compound	case	functional	remark	ε(+2/+1) − E<sub>VBM</sub> of bixbyite In<sub>2</sub>O<sub>3</sub> [eV]
near-interface oxygen interstitial in a-Al<sub>2</sub>O<sub>3</sub>/bixbyite-In<sub>2</sub>O<sub>3</sub>(001)	1.9 Å from interface 2 in a-Al<sub>2</sub>O<sub>3</sub>, coordinated by 2 Al and 1 In in the +2 charge state and by 4 Al in the -2 charge state	HISS	one site in one model; the glass itself may hold the carrier; the defect moves or rebonds away from this site; its depth differs with its charge; a lower state of another sort isn't counted; the same calculation in HSE06 missed its lab check	0.87